Calculated properties

| compound | space group | case | observed | theory | remark | surface energy [J/m²] |
|---|---|---|---|---|---|---|
| TeSe | P1 | (100) surface | - | r2SCAN+rVV10 | - | 0.25 |
| (110)-oriented beryllium tungstate surface | F-43m, cubic | - | - | DFT-r2SCAN | - | 0.38 |
| (110)-oriented sphalerite zinc monoselenide surface | - | - | surface energy 0.6 J/m² ((110) face, fracture energy, fracture experiments) | r2SCAN+rVV10 | - | 0.56 |
| Cs2Nb5O8 | P4/mmm | (001) surface | - | DFT-r2SCAN | - | 0.35 |
| (001)-oriented In2SbTe surface | P4/mmm, tetragonal | - | - | r2SCAN+rVV10 | - | 0.43 |
| Li17Zn15N16 | Cmm2 | (041) surface | - | DFT-r2SCAN | - | 1.12 |
| (110)-oriented Fe3Te4 surface | C2/c, monoclinic | - | - | DFT-r2SCAN | - | 0.27 |
| (10-13)-oriented BiCs3O surface | P31, trigonal | - | - | r2SCAN+rVV10 | may be polar | 0.30 |